Calculated properties

compound & symmetry & theory & remark & enthalpy of formation [eV/atom] \\
\hline
GaTaO$_{4}$ (gallium tantalate) & C2/m, #12 & r2SCAN+rVV10 & - & -2.7 \\
Al$_{7}$As$_{2}$InN$_{5}$P & Pm, #6 & HSE & - & -0.6 \\
Al$_{2}$NiPtTi$_{2}$ & P-6m2, #187 & HSE & doubtful: it includes the strain energy of another functional's geometry & -0.8 \\
ordered In$_{0.2}$Al$_{0.8}$P$_{0.6}$As$_{0.4}$ & I-4m2, #119 & mBEEF & - & -0.6 \\